| Formula | Space group | Case | Method | Average phonon broadening relative to mode frequency at 300 K from the BTE with a machine-learning force field [%] | Proportion of lattice thermal conductivity due to interband phonon tunnelling at 300 K (Boltzmann transport, machine-learned interatomic potential) [%] | MLIP-BTE ratio of four-phonon to total scattering for heat-conducting modes at T = 300 K [%] | Phonon mean free path at 50% cumulative lattice thermal conductivity at 300 K (BTE, machine-learning potential) [nm] |
|---|---|---|---|---|---|---|---|
| B2CGd | No. 55 | temperature: 300 | Boltzmann equation in PET-OMat, on a structure that the potential relaxed and DFT didn't | 0.44 | 0.75 | 4.5 | 200.4 |
| Ca4MgPdSi2 | No. 140 | temperature: 300 | Boltzmann equation in PET-MAD, on a structure that the potential relaxed and DFT didn't | 1.61 | 10.59 | 8.5 | 7.7 |